Calculated properties

gaseous ZrCl4(SMe2), name: tetrachloro(dimethyl sulfide)zirconium | ωB97M-V//ωB97X-D3(BJ) | Zr 4d weight in the excess-electron MO of the relaxed anion: 73 % | Cl 3p weight in the excess-electron MO of the relaxed anion: 15 % | residual weight of the relaxed anion's extra-electron orbital after projecting out the occupied free-atom shells: 11 % | rms radius of the anion orbital holding the extra electron after geometry relaxation: 1.7 Å
gaseous Zr(SiH3)4, name: tetrakis(silyl)zirconium | ωB97M-V//ωB97X-D3(BJ) | Zr 4d weight in the excess-electron MO of the relaxed anion: 90 % | H 1s weight in the excess-electron MO of the relaxed anion: 6 % | rms radius of the anion orbital holding the extra electron after geometry relaxation: 1.7 Å
gaseous ZrCp(OH)3, name: (cyclopentadienyl)trihydroxozirconium | ωB97M-V//ωB97X-D3(BJ) (remark: the ion is at best metastable) | Zr 4d weight in the excess-electron MO of the relaxed anion: 62 % | Zr 5s weight in the excess-electron MO of the relaxed anion: 18 % | O 2p weight in the excess-electron MO of the relaxed anion: 6 % | C 2p weight in the excess-electron MO of the relaxed anion: 6 % | residual weight of the relaxed anion's extra-electron orbital after projecting out the occupied free-atom shells: 7 % | rms radius of the anion orbital holding the extra electron after geometry relaxation: 1.9 Å
gaseous Zr(SiH3)(OMe)3, name: trimethoxo(silyl)zirconium | ωB97M-V//ωB97X-D3(BJ) | Zr 4d weight in the excess-electron MO of the relaxed anion: 68 % | Zr 5s weight in the excess-electron MO of the relaxed anion: 16 % | O 2p weight in the excess-electron MO of the relaxed anion: 4 % | residual weight of the relaxed anion's extra-electron orbital after projecting out the occupied free-atom shells: 5 % | rms radius of the anion orbital holding the extra electron after geometry relaxation: 1.9 Å
gaseous ZrCl3(StBu), name: (tert-butanethiolato)trichlorozirconium | ωB97M-V//ωB97X-D3(BJ) | Zr 4d weight in the excess-electron MO of the relaxed anion: 73 % | Cl 3p weight in the excess-electron MO of the relaxed anion: 11 % | residual weight of the relaxed anion's extra-electron orbital after projecting out the occupied free-atom shells: 10 % | rms radius of the anion orbital holding the extra electron after geometry relaxation: 1.7 Å
gaseous ZrCpH, name: (cyclopentadienyl)hydridozirconium | ωB97M-V//ωB97X-D3(BJ) (remark: a ground state's spin is unsure) | Zr 4d weight in the excess-electron MO of the relaxed anion: 85 % | C 2p weight in the excess-electron MO of the relaxed anion: 13 % | rms radius of the anion orbital holding the extra electron after geometry relaxation: 1.8 Å
gaseous ZrHF3, name: trifluorohydridozirconium | ωB97M-V//ωB97X-D3(BJ) | Zr 4d weight in the excess-electron MO of the relaxed anion: 70 % | Zr 5s weight in the excess-electron MO of the relaxed anion: 19 % | F 2p weight in the excess-electron MO of the relaxed anion: 5 % | residual weight of the relaxed anion's extra-electron orbital after projecting out the occupied free-atom shells: 4 % | rms radius of the anion orbital holding the extra electron after geometry relaxation: 1.7 Å
gaseous Zr(NEt2)4, name: tetrakis(diethylamido)zirconium | ωB97M-V//ωB97X-D3(BJ) (remark: more diffuse functions might bind the anion more; the ion is at best metastable) | Zr 4d weight in the excess-electron MO of the relaxed anion: 88 % | rms radius of the anion orbital holding the extra electron after geometry relaxation: 1.7 Å